Calculated properties

Compound  Space group  System  Functional  Remark  Result
the gas-phase dissociation SbH(tBu)2⁻ → SbH(tBu) + tBu⁻  -  -  ωB97M-V//ωB97X-D3(BJ)  not checked against measurements; the ion is at best metastable  dissociation energy at 0 K 1.74 eV
MgZnO2  Pmc21  Mo on Mg's site, an ordered alloy  HSE06  a less sure level; may be too deep; less sure for a partly filled d or f shell; a charge may not be stable; the host's gap may be too narrow  transition level above valence band (+2/+1) 3.64 eV; transition level below conduction band (+2/+1) 0.22 eV; transition level above valence band (+1/0) 3.72 eV; transition level below conduction band (+1/0) 0.14 eV
monoclinic ZrO2  P21/c  C on O's site next to Sc on Zr's site, charge +1, spin 1, on the O site with 3 Zr at a mean 2.09 Å, about C1 symmetry, nucleus: Sc with 6 O at 2.03 to 2.22 Å and 1 C at 2.37 Å, part of the defect, 2.37 Å from the atom with the most spin  DD-PBE0 on HSE06 geometries  transition-metal guests' couplings missed their lab check  isotropic ⁴⁵Sc hyperfine coupling a -7.40 MHz; axial ⁴⁵Sc hyperfine coupling b (A∥ = a + 2b) 5.76 MHz
α-Al2O3  R-3c  interstitial Fe, neutral, 2 unpaired electrons, 1e20 defects/cm³, averaged over directions  PBEsol (partly with r²SCAN force constants) + T-matrix and Boltzmann transport  the same calculation in r2SCAN missed its lab check; leaves out scattering by the defect's spin or reorientation; may not be converged in the phonon mesh  lattice thermal conductivity at 300 K (free paths limited by boundaries to 20 nm) 9.95 W/(m K); lattice thermal conductivity at 300 K (free paths limited by boundaries to 100 nm) 14.6 W/(m K); lattice thermal conductivity at 300 K (free paths limited by boundaries to 1000 nm) 20.2 W/(m K)
interstitial H near the orthorhombic HfO₂(100)/amorphous Al₂O₃ interface  -  3.6 Å into the amorphous Al2O3 from interface 1, bonded to 1 O at charge +1, bonded to 2 Al at charge -1, Fermi level at the VBM of orthorhombic HfO2, against H2 molecules  r2SCAN  one site in one model; not checked against measurements  formation energy (charge 0) 2.42 eV; formation energy (charge -1) 4.07 eV
the reaction PF3* → PF2* + F* on Mo/Si-terminated tetragonal MoSi2(110)  -  -  RPBE//rev-vdW-DF2  not checked against measurements  reaction energy (each species adsorbed separately) 0.31 eV
additional Sn atom in phosphosilicate glass (PSG) containing one P atom for every eight Si atoms  -  q = 0, mean over supercells  HSE06 on r²SCAN geometries  not checked against measurements; the glass is a bond-switching model; an electronic state is unsure; a lower path may be missing; charge or spin leaves the guest in some cells  barrier to migrate 10 Å from its lowest site 3.21 eV
orthorhombic (Pca2_1) HfO₂(001) ferroelectric capacitor with W(110) electrodes at zero bias  -  8 cation planes thick, bcc W strained to fit the film, abrupt single-domain model, polarization counted from cubic fluorite, with 1/2 O added and 1/2 H added for each outermost cation at its top interface, polarized away from the top interface  PBEsol on r²SCAN+rVV10 geometries  not checked against measurements  shift of the top interface's electron barrier from the stoichiometric interface's 0.14 eV
VN  P6̄m2, no. 187  Pt dissolved, chemical potentials bounded by the elemental phases or spontaneous vacancy formation, competing compounds not considered  PBEsol on r²SCAN geometries  the same calculation in r2SCAN missed its lab check; may not be converged with the cell's size; this route is in doubt  equilibrium activation energy of diffusion by N vacancies, from its most stable site (V-rich) 4.93 eV; equilibrium activation energy of diffusion by N vacancies, from its most stable site (N-rich) 13.20 eV
In-Zn-O in the amorphous phase (In:Zn at. ratio 1:1)  -  O atom (bonded to 3 In and 1 Zn; to 3 In without the defect; 3.56 Å from the defect) at an O vacancy (charge +2; the missing O was bonded to 4 In; nearest metals In at 1.7 Å, In at 2.5 Å, In at 2.7 Å, In at 2.7 Å and Zn at 3.5 Å)  r2SCAN  such values missed their lab check; a learned potential made the glass; the structure isn't a minimum in HSE06  quadrupole coupling C_Q of ¹⁷O 2.36 MHz; field-gradient asymmetry η 0.76
OH⁻-induced rupture of the Si–Si bond in the model SiGe cluster Si(OH)₃-Si(SiH₃)(GeH₃)₂ in water  -  3 additional explicit water molecules, 1 M etchant, associative mechanism  PBE0-D3(BJ)/SMD//B3LYP-D4  this method missed its lab check; the change with temperature is unreliable  log10 of the Eyring rate per bond in s⁻¹ (80 °C, 1 mol/L of etchant) 3.6
ordered Ga₀.₈₇₅Al₀.₁₂₅As  F4̄3m, no. 216  Cᵢ, ordered structure, atoms exchanged with the bulk elements  r²SCAN with HSE06 band edges  a lower state may be missing; not checked against measurements  formation energy with Fermi level in mid gap 4.62 eV; most stable charge with Fermi level in mid gap 0.00 e
cyclo[CCH(O)CH₂CH₂CCHCHCH₂]* + O* → cyclo[CCH(O)CH₂CH₂CCHCHCH]* + OH* on Rh(100)  -  -  rev-vdW-DF2  -  C-H distance in the transition state (breaking bond) 1.45 Å; H-O distance in the transition state (forming bond) 1.19 Å; magnitude of the transition state's imaginary frequency (rigid slab) 1410 cm-1; net Bader charge on the adsorbate in the transition state -1.36 e; zero-point correction to the forward barrier -0.13 eV
amorphous SiO2 with 1.4 free OH per nm²  -  etch step (*O)3Si(OH) + HF(g) → (*O)3SiF + H2O(g) (HF replacing OH), at the Si that starts bonded to O at 1.62, O at 1.64, O at 1.64 and O at 1.66 Å, whose 1.62 Å bond breaks, 1.45 nm² cell  HSE06-D3(BJ)//r²SCAN+rVV10 with a ωB97M-V cluster correction  r2SCAN+rVV10 missed its lab check on barriers; one patch of a glass that a learned potential made; one site of one small amorphous model; other bonds change too; the surface is metastable, as it has a lower form  activation barrier (from the adsorbed state) 1.27 eV
amorphous InGaZnO_x (In/Ga/Zn molar ratio 2/1/3)  -  O atom (bonded to 1 In and 2 Zn at 1.91 to 2.02 Å), pristine, quenched model 5  LAK on r²SCAN geometries  such values missed their lab check; a learned potential made the glass  quadrupole coupling C_Q of ¹⁷O 4.33 MHz
the reaction Ir(cyclo[CH2CHCHCHCHCH])(MeCp)* → Ir(MeCp)* + cyclo[CH2CHCHCHCHCH]* on Ir(100)  -  -  optB88-vdW//rev-vdW-DF2  the same calculation in rev-vdW-DF2 missed its lab check; a bond is so stretched that an adsorbate may be little more than its pieces; an adsorbate's ring lies on the surface, and has nearly left its metal; the barrier may be too low, as DFT didn't follow the whole path  activation barrier from the adsorbed reactant 0.37 eV